First-principles data

1. As2Se3 glass, reaction Se-Se + HF → Se-F + H-Se of one molecule with one Se-Se bond, at one 2.37 Å bond picked as typical, with the attacked Se bonded to 1 Se and 1 As, and the leaving Se to 1 Se and 1 As at an angle of 90° to the bond, in the product: r2SCAN+rVV10 (remark: a learned potential made the glass) QTAIM charge of the attacked Se center 0.31 e, partial charge (Bader) on the leaving Se -0.11 e, AIM charge on the fluorine atom from the reactant molecule -0.65 e, QTAIM charge of the transferred H atom 0.00 e